First-principles data

Compound, Space group, Theory, Result
yttrium silver oxide YAgO2, P63/mmc, DFT-r2SCAN, Ag RMS displacement per axis at 298 K 0.136 Å; Y RMS displacement per axis at 298 K 0.083 Å; O RMS displacement per axis at 298 K 0.087 Å
zircon-type ZrSiO4, -, DFT-r2SCAN, Zr RMS displacement per axis at 298 K 0.052 Å; Si RMS displacement per axis at 298 K 0.054 Å; O RMS displacement per axis at 298 K 0.073 Å
LaVO3, P21/c, r²SCAN+U, La RMS displacement per axis at 298 K 0.075 Å; V RMS displacement per axis at 298 K 0.060 Å; O RMS displacement per axis at 298 K 0.086 Å
Nd2Te3, Pnma, r²SCAN+rVV10, Nd RMS displacement per axis at 298 K 0.094 Å; Te RMS displacement per axis at 298 K 0.095 Å
rock-salt InP, Fm-3m, DFT-r2SCAN, In RMS displacement per axis at 298 K 0.096 Å; P RMS displacement per axis at 298 K 0.108 Å
rubidium selenide Rb2Se3, Cmc21, r²SCAN+rVV10, Rb RMS displacement per axis at 298 K 0.160 Å; Se RMS displacement per axis at 298 K 0.150 Å
Ta3Sn, Pm-3n, DFT-r2SCAN, Ta RMS displacement per axis at 298 K 0.074 Å; Sn RMS displacement per axis at 298 K 0.073 Å
magnesium tin selenide MgSn3Se4, R-3m, r²SCAN+rVV10, Mg RMS displacement per axis at 298 K 0.122 Å; Sn RMS displacement per axis at 298 K 0.124 Å; Se RMS displacement per axis at 298 K 0.106 Å